Simulation summary

crystal  system  theory  remark  result
amorphous indium gallium zinc oxide with an atomic ratio of In:Ga:Zn = 2:3:1  O atom (bonded to 2 In and 2 Zn; 3.85 Å from the defect) at an O vacancy holding one H (charge -1; as H on metal; the missing O was bonded to 2 In, 1 Ga and 1 Zn; nearest metals In at 1.7 Å, Zn at 2.2 Å, Ga at 2.3 Å, In at 3.1 Å and Ga at 3.4 Å)  r²SCAN  such values missed their lab check; a learned potential made the glass; it may ionize in a larger cell; metals trap two of the electrons, and in HSE06 such forms are almost never as stable as charge +1  ¹⁷O C_Q 2.03 MHz; EFG tensor asymmetry 0.08
amorphous indium gallium zinc oxide with an atomic ratio of In:Ga:Zn = 1:3:6  O atom (bonded to 1 In, 1 Ga and 1 Zn at 1.83 to 2.17 Å), non-defective cell, melt-quench realization 6  r²SCAN  such values missed their lab check; a learned potential made the glass  ¹⁷O C_Q 4.78 MHz; EFG tensor asymmetry 0.85
a-Ga-Zn-O (cation ratio Ga:Zn = 1:1)  O atom (bonded to 2 Ga and 2 Zn; 3.12 Å from the defect) at interstitial H (charge -1; as H on metal; nearest metals Zn at 1.6 Å, Zn at 2.2 Å, Zn at 2.4 Å, Zn at 2.8 Å and Ga at 2.8 Å)  LAK on r2SCAN geometries  such values missed their lab check; a learned potential made the glass; usually not the lowest form at this charge; includes a lasting rearrangement of the glass  ¹⁷O C_Q -3.36 MHz
a-Ga-Zn-O (cation ratio Ga:Zn = 1:2)  O atom (bonded to 1 Ga and 3 Zn at 1.83 to 2.11 Å), non-defective cell, melt-quench realization 3  HSE06 on r2SCAN geometries  such values missed their lab check; a learned potential made the glass  ¹⁷O C_Q -2.78 MHz
amorphous Ga-Zn oxide (Ga:Zn = 5:1)  O atom (bonded to 3 Ga; 3.63 Å from the defect) at an O vacancy holding one H (charge +1; as H on metal; the missing O was bonded to 3 Ga; nearest metals Ga at 1.8 Å, Ga at 2.1 Å, Ga at 2.9 Å, Ga at 3.1 Å and Ga at 3.7 Å)  r²SCAN  such values missed their lab check; a learned potential made the glass; includes a lasting rearrangement of the glass  ¹⁷O C_Q 4.94 MHz; EFG tensor asymmetry 0.40
amorphous InGaZnO4 of low density (5.24 g/cm³)  O atom (bonded to 3 In and 1 Zn; 2.78 Å from the defect) at interstitial H (charge +1; as a hydroxyl; nearest metals Ga at 2.4 Å, Ga at 2.6 Å, In at 2.8 Å, In at 3.1 Å and Zn at 3.3 Å)  LAK on r2SCAN geometries  such values missed their lab check; a learned potential made the glass; includes a lasting rearrangement of the glass; the sign means little, as η is near 1  ¹⁷O C_Q 2.79 MHz
a-Ga-Zn-O (cation ratio Ga:Zn = 1:5)  O atom (bonded to 4 Zn; 2.98 Å from the defect) at an O vacancy (charge 0; the missing O was bonded to 4 Zn; nearest metals Zn at 1.5 Å, Zn at 1.5 Å, Zn at 1.9 Å, Zn at 2.4 Å and Zn at 3.4 Å)  HSE06 on r2SCAN geometries  such values missed their lab check; a learned potential made the glass  ¹⁷O C_Q -1.88 MHz
a-In-Ga-O (cation ratio In:Ga = 1:5)  O atom (bonded to 3 Ga at 1.83 to 1.95 Å), non-defective cell, melt-quench realization 5  HSE06 on r2SCAN geometries  such values missed their lab check; a learned potential made the glass  ¹⁷O C_Q 5.02 MHz